AgCr3O8 [C2/m] | r2SCAN+U | modulus of rigidity (G): 29 GPa | modulus of elasticity in tension: 74 GPa
Fe5Al4Si [P4/mmm] | DFT (r2SCAN) | net spin moment: 0.0 μB/atom
Ta2MoOs [F-43m] | DFT (r2SCAN) | incompressibility: 273 GPa
Li4Ca2MgSi2N6 [C2/m] | diffusion Monte Carlo on cohesion (with LDA's fixed nodes, against r2SCAN) | change in cohesive energy on going from DFT to diffusion QMC: -0.04 eV/atom